{"compound": "TiMo3Se6Te2", "space_group": "Imm2", "method": "HSEsol", "electronic density of states near the Fermi level (within about 0.4 eV) [states/eV per atom]": 0.315}
{"compound": "Ca2Zn2SiGe", "space_group": "P-6m2", "system": "neutral Zn-site vacancy (next to 3 Si), 24-atom cell", "method": "HSE06", "electronic density of states near the Fermi level (within about 0.4 eV) [states/eV per atom]": 0.183}
{"compound": "ZrPt6Ag", "space_group": "P4/mmm", "system": "Zn substituting for Pt (next to 4 Ag and 8 Pt), 4.17% Zn", "method": "HSE06", "electronic density of states near the Fermi level (within about 0.4 eV) [states/eV per atom]": 0.544}
{"compound": "LaPd9In2", "space_group": "P4/mmm", "system": "neutral Pd-site vacancy (site 2 of 4), 24-atom cell", "method": "HSE12s", "electronic density of states near the Fermi level (within about 0.4 eV) [states/eV per atom]": 0.277}
{"compound": "Sc2SbTe", "space_group": "R-3m", "system": "Mo replacing Sc, 1 in 14", "method": "mBEEF", "electronic density of states near the Fermi level (within about 0.4 eV) [states/eV per atom]": 0.511}
{"compound": "Nb6Zn7", "space_group": "R-3m", "system": "Ga replacing Zn (6-fold site), 1 in 28", "method": "r2SCAN+D3(BJ)+SOC", "electronic density of states near the Fermi level (within about 0.4 eV) [states/eV per atom]": 0.579}
{"compound": "MgPt5Ga", "space_group": "P4/mmm", "system": "In replacing Ga, 1 in 4", "method": "v2-sregTM", "electronic density of states near the Fermi level (within about 0.4 eV) [states/eV per atom]": 0.731}
{"compound": "Y2AuAg3", "space_group": "P4mm", "method": "r2SCAN+SOC", "electronic density of states near the Fermi level (within about 0.4 eV) [states/eV per atom]": 0.341}
{"compound": "Zr3Ta3Al2C4", "space_group": "P3m1", "system": "neutral C-site vacancy (site 4 of 4), 36-atom cell", "method": "PBEsol", "electronic density of states near the Fermi level (within about 0.4 eV) [states/eV per atom]": 0.371}
{"compound": "Y2Pt3ZnGa4", "space_group": "C222", "system": "Au replacing Pt (4-fold site), 1 in 9", "method": "PBEsol", "electronic density of states near the Fermi level (within about 0.4 eV) [states/eV per atom]": 0.496}
{"compound": "BaLa2Cu", "space_group": "P-3m1", "method": "HSE06", "electronic density of states near the Fermi level (within about 0.4 eV) [states/eV per atom]": 1.511}
{"compound": "CaF2-type PtAl2", "system": "Sb replacing Al, 1 in 16", "method": "r2SCAN", "electronic density of states near the Fermi level (within about 0.4 eV) [states/eV per atom]": 0.370}
{"compound": "W2Mo5C7", "space_group": "P-6m2", "system": "Si replacing C (site 2 of 4), 14.3% Si", "method": "LDA", "electronic density of states near the Fermi level (within about 0.4 eV) [states/eV per atom]": 0.328}
{"compound": "AuCu2AlS4", "space_group": "I-42m", "method": "AM05", "electronic density of states near the Fermi level (within about 0.4 eV) [states/eV per atom]": 0.592}
{"compound": "Mg2ZrPt3", "space_group": "P-3m1", "system": "Cd replacing Mg (site 3 of 3), 1 in 12", "method": "r2SCAN", "electronic density of states near the Fermi level (within about 0.4 eV) [states/eV per atom]": 0.459}
{"compound": "Hf2AlGe4", "space_group": "P-4m2", "system": "Zn replacing Al, 25% Zn", "method": "PBEsol", "electronic density of states near the Fermi level (within about 0.4 eV) [states/eV per atom]": 0.291}
{"compound": "Ta4NbCN4", "space_group": "P3m1", "system": "neutral Ta-site vacancy (site 2 of 4), 40-atom cell", "method": "OFR2", "electronic density of states near the Fermi level (within about 0.4 eV) [states/eV per atom]": 0.348}
{"compound": "Nb3WSi2C6", "space_group": "P3m1", "system": "neutral C-site vacancy (site 1 of 6), 36-atom cell", "method": "PBEsol", "electronic density of states near the Fermi level (within about 0.4 eV) [states/eV per atom]": 0.480}
{"compound": "Sc6Ga2N", "space_group": "Fm-3m", "method": "N12", "electronic density of states near the Fermi level (within about 0.4 eV) [states/eV per atom]": 0.851}
{"compound": "U2N3", "space_group": "P-3m1", "system": "S substituting for N (4-fold site), 1 in 18", "method": "r2SCAN", "electronic density of states near the Fermi level (within about 0.4 eV) [states/eV per atom]": 0.640, "spin polarization ratio near the Fermi energy [%]": 97.69, "total spin moment ms of the cell [Bohr magnetons]": 19, "largest local spin magnetic moment μ_spin [Bohr magnetons]": 1.433}
{"compound": "Ba2AgAuSb2", "space_group": "P-6m2", "system": "neutral Au-site vacancy, 24-atom cell", "method": "r2SCAN", "electronic density of states near the Fermi level (within about 0.4 eV) [states/eV per atom]": 0.191}
{"compound": "Sc3GeN2", "space_group": "P6_3/mmc", "method": "HSE03", "electronic density of states near the Fermi level (within about 0.4 eV) [states/eV per atom]": 0.196}
{"compound": "Ba2AgAu4Sb3", "space_group": "C222", "system": "Zn replacing Au (site 3 of 3), 1 in 12", "method": "PBEsol", "electronic density of states near the Fermi level (within about 0.4 eV) [states/eV per atom]": 0.322}
{"compound": "Pd3Au", "space_group": "I4/mmm", "method": "r2SCAN+SOC", "electronic density of states near the Fermi level (within about 0.4 eV) [states/eV per atom]": 1.358}
{"compound": "Ca2LaAlN", "space_group": "P4/mmm", "system": "neutral Al vacancy, 30-atom cell", "method": "TM", "electronic density of states near the Fermi level (within about 0.4 eV) [states/eV per atom]": 0.650}
{"compound": "Sr2LaFe3O9", "space_group": "P-3m1", "system": "neutral Fe-site vacancy (site 2 of 2), 45-atom cell", "method": "r2SCAN+rVV10", "electronic density of states near the Fermi level (within about 0.4 eV) [states/eV per atom]": 0.147, "spin polarization ratio near the Fermi energy [%]": 1.24, "total spin moment ms of the cell [Bohr magnetons]": 30.64, "largest local spin magnetic moment μ_spin [Bohr magnetons]": 3.326}
{"compound": "Hf2TiRh2NiAl3", "space_group": "Amm2", "system": "neutral Rh-site vacancy, 27-atom cell", "method": "PBEsol", "electronic density of states near the Fermi level (within about 0.4 eV) [states/eV per atom]": 0.613}
{"compound": "Y4CSeS2", "space_group": "P2/m", "system": "P replacing Se, 25% P", "method": "HISS", "electronic density of states near the Fermi level (within about 0.4 eV) [states/eV per atom]": 0.225}
{"compound": "Au4Ag5InSn2", "space_group": "P3m1", "system": "Zn replacing Sn (site 1 of 2), 1 in 8", "method": "WC", "electronic density of states near the Fermi level (within about 0.4 eV) [states/eV per atom]": 0.289}
{"compound": "TiTa2V3C3", "space_group": "P3m1", "system": "N replacing C (site 2 of 3), 8.33% N", "method": "TASK", "electronic density of states near the Fermi level (within about 0.4 eV) [states/eV per atom]": 0.475}
{"compound": "TaNi3", "space_group": "Pm-3n", "method": "r2SCAN+SOC", "electronic density of states near the Fermi level (within about 0.4 eV) [states/eV per atom]": 0.830}
{"compound": "fluorite-type CoSi2", "space_group": "Fm-3m", "system": "Sb replacing Co, 1 in 8", "method": "r2SCAN+rVV10", "electronic density of states near the Fermi level (within about 0.4 eV) [states/eV per atom]": 0.204}